Simulation summary

CdTe (cadmium telluride) in Pmmn, (100) facet, 11.5 Å film by HSEsol+SOC → ionization energy 5.75 eV; vs measured: CdTe (F-43m): ionisation energy 5.7 eV
Al2 Ga3 N1 P4, (010)-oriented film, about 8 Å thick (on the ordered crystal's own axes), with As for the outermost P by DFT-PBEsol → ionization energy 5.41 eV